Simulation summary

ωB97X-D3(BJ) run on gas-phase abstraction Ti(N(CH3)2)4 + OH → Ti(CH3NCH2)(N(CH3)2)3 + H2O finished: Hirshfeld charge of Ti in the first product = 0.40 e, O-H bond length in the second product (bond formed by the reaction) = 0.96 Å, second-product Mayer bond order for the newly created O–H bond = 1.00, Hirshfeld charge of the oxygen atom in the second product = -0.33 e
ωB97M-V/SMD//B3LYP-D4 run on Ge–H bond-breaking reaction between HF and the GeH(GeH3)2–H cluster model of Ge in water, 1 further explicit water, etchant at 1 mol/L, direct path with no adduct (remark: this method missed its lab check; ωB97M-V's barriers for Ge and SiGe are far above those from measured etch rates) finished: Δ‡G at 25 °C (greatest increase from the reactants or any preceding local minimum) = 159.8 kJ mol⁻¹, log10 of the Eyring rate constant per bond (s⁻¹) at 25 °C and 1 M etchant = -15.2, common logarithm of the per-bond second-order rate constant k2 in L mol⁻¹ s⁻¹ (Eyring theory, 25 °C, infinite dilution) = -15.2
HSE06 (partly with r²SCAN force constants) + T-matrix and Boltzmann transport run on cubic BAs in F-43m, Ru on B's site, charge +1, no free-carrier scattering, 1e20 defects/cm³ (remark: the same calculation in r2SCAN missed its lab check on dopants that give free carriers; from a small supercell, whose images affect the defect strongly) finished: mean phonon scattering rate at 1.5 THz due solely to defect-induced IFC changes = 0.15 ns⁻¹, mean phonon scattering rate at 2 THz due solely to defect-induced IFC changes = 0.49 ns⁻¹, mean phonon scattering rate at 3 THz due solely to defect-induced IFC changes = 4.0 ns⁻¹, mean phonon scattering rate at 4 THz due solely to defect-induced IFC changes = 110 ns⁻¹, mean phonon scattering rate at 6 THz due solely to defect-induced IFC changes = 59 ns⁻¹, mean phonon scattering rate at 8 THz due solely to defect-induced IFC changes = 25 ns⁻¹
HSE06 on r²SCAN+rVV10 geometries run on monoclinic Hf0.75Zr0.25O2 (P21/c) with uncompensated O vacancies on 4.69% of O sites, relaxed lattice parameters and positions (zero stress), one Hf24Zr8O61 SQS, no configurational averaging (remark: not checked against measurements) finished: offset of the highest occupied level from that of the polar Pca2_1 phase, aligned at the anions = 0.07 eV, CBM relative to the polar Pca21 phase's CBM, anion-aligned = -0.02 eV
PBE0-D3(BJ) run on gas-phase reaction As(NEt2)3 + NH3 → As(NH2)(NEt2)2 + HNEt2 (remark: not checked against measurements; the barrier from the reactants' complex may be much higher) finished: Δ‡H (one step, 298 K, from separated reactants) = 122.3 kJ mol⁻¹, ΔS^‡ of the elementary step at 298 K and 1 bar, vs. separated reactants = -172 J/(mol K)
harmonic transition-state theory on optB88-vdW//rev-vdW-DF2 run on CH3CNC(ads) → CH3C(ads) + CN(ads) on δ-Ni2Si(100) with Ni termination, axes b < a < c (remark: the same calculation in rev-vdW-DF2 missed its lab check on barriers) finished: log10 of the rate constant of the forward reaction in s⁻¹ at 200 °C = 6.7, log10 of the rate constant of the forward reaction in s⁻¹ at 300 °C = 7.9, log10 of the rate constant of the forward reaction in s⁻¹ at 400 °C = 8.7, log10 kb (s⁻¹ per site, unit coverages) at 300 °C = 3.5
r²SCAN+rVV10 run on hydroxylated (-111)-oriented monoclinic HfO2 surface with 2.3 × 10¹⁴ terminal and 2.3 × 10¹⁴ bridging OH per cm², band of the O-H stretch of weakly hydrogen-bonded OH bonded to Hf (one mode per cell) at the reacting site after the step Mo(CO)6 → Mo(CO)5* + CO, A_cell = 1.3 nm² (remark: the product may have lower forms) finished: average interatomic distance in the bonds that stretch = 0.962 Å, Cartesian force constant of the bonded pair projected onto the bond axis = 49.3 eV/Å², H···O hydrogen-bond length = 2.44 Å
RPBE//r²SCAN+rVV10 run on bare Ru(0001), inhibitor layer of diethyl disulfide (bound by Et2S2 → 2 C2H5S*), 1.57 nm² cell (remark: r2SCAN+rVV10 missed its lab check on layers' densities and losses) finished: saturation packing density, limited by available sites or by a loss of over 2.2 eV in energy gain relative to the first molecule = 1.9 molecules per nm²
harmonic transition-state theory on rev-vdW-DF2 run on reaction Mo(HN(CH3)2)N* → MoN* + HN(CH3)2* on Mo/N-terminated β-Mo2N(001) (remark: this method missed its lab check on barriers; the program warned about an electronic state) finished: log10 of the rate constant of the forward reaction in s⁻¹ at 200 °C = 1.8, log10 of the rate constant of the forward reaction in s⁻¹ at 300 °C = 3.8, log10 of the rate constant of the forward reaction in s⁻¹ at 400 °C = 5.2
rev-vdW-DF2//r²SCAN+rVV10 run on a-SiO2 with a surface OH coverage of 4.1 per nm², reaction BuCCH → C6H9* + H* (by C-H scission, opening one of the surface's Si-O bonds; BuCCH = 1-hexyne), slab cell with a surface area of 1.45 nm² (remark: r2SCAN+rVV10 missed its lab check on barriers; a higher saddle may lie on the way; one patch of a glass that a learned potential made; the slab has a lower form) finished: activation energy from the adsorbed state = 2.17 eV, TS energy relative to separated reactants = 1.28 eV
LAK on r²SCAN geometries run on amorphous oxide with a metal composition of In:Ga:Zn = 1:1:2, Zn atom (bonded to 4 O; 2.59 Å from the defect) at interstitial H (charge -1; as H on metal; nearest metals Zn at 1.6 Å, Zn at 1.9 Å, Zn at 2.6 Å, Ga at 2.8 Å and Zn at 3.2 Å) (remark: such values missed their lab check; a learned potential made the glass; usually not the lowest form at this charge) finished: QCC C_Q for Zn-67 = -15.0 MHz
transition-state theory on r²SCAN+rVV10 (no better than guessing on published processes) run on clean Ru(0001) vs. amorphous HfO2 with 6.7 OH/nm², initial uptake of HfI4 after the inhibitor trimethoxy(propyl)silane (100 Pa; a full layer wherever it stays), partial pressure of the precursor: 10 Pa (remark: this method missed its lab check on sticking probabilities; first steps on ideal surfaces, not a film's selectivity; one patch of a glass that a learned potential made; this approach missed its lab check on selectivity; uptake on Ru(0001) is rough) finished: log10 of the uptake rate ratio of Ru(0001) to HfO2 at 150 °C = 7.7